When the W interstitial (W_{i}) in alpha-GaN (charge +2, spin 1, about Cs symmetry, nucleus: N with 4 Ga at 1.99 to 2.00 Å and 1 W at 2.54 Å, 2.54 Å from the atom with the most spin) is calculated with r2SCAN on HSE06 geometries (remark: in a test radical the isotropic part was over 25% off the all-electron value), the ¹⁴N isotropic hyperfine coupling constant is 16.3 MHz and the dipolar hyperfine coupling T of ¹⁴N (A∥ = A_iso + 2T) is 1.05 MHz. We ran hybrid DFT (HSE06) on N-site S neighboring Al-site Ti (S_{N}–Ti_{Al}) in 2H-AlN (charge 0, spin 1, about C3v symmetry, nucleus: N with 3 Al at 1.84 to 1.86 Å and 1 Ti at 2.04 Å, 2.04 Å from the atom with the most spin, mean of 3 alike) and found that its ¹⁴N isotropic hyperfine coupling constant is -1.80 MHz, its dipolar hyperfine coupling T of ¹⁴N (A∥ = A_iso + 2T) is 0.84 MHz, its ¹⁴N quadrupole coupling constant e²qQ/h is -0.90 MHz, its nuclear quadrupole coupling asymmetry η is 0.44, its Voronoi atomic spin population ρ is 0.039 electrons and its local s-channel spin population (PAW-sphere projection) is -0.001 electrons. We ran hybrid DFT (HSE06) on N-site C neighboring B-site Si (C_{N}–Si_{B}) in c-BN (charge +1, spin 1/2, about C3v symmetry, nucleus: N with 3 B at 1.57 Å and 1 Si at 1.69 Å, 2.81 Å from the atom with the most spin, mean of 3 alike) (remark: probably depends on the cell's size) and found that its ¹⁴N isotropic hyperfine coupling constant is 1.28 MHz, its dipolar hyperfine coupling T of ¹⁴N (A∥ = A_iso + 2T) is 1.73 MHz, its ¹⁴N quadrupole coupling constant e²qQ/h is -0.74 MHz, its nuclear quadrupole coupling asymmetry η is 0.37, its Voronoi atomic spin population ρ is 0.025 electrons and its local s-channel spin population (PAW-sphere projection) is 0.001 electrons.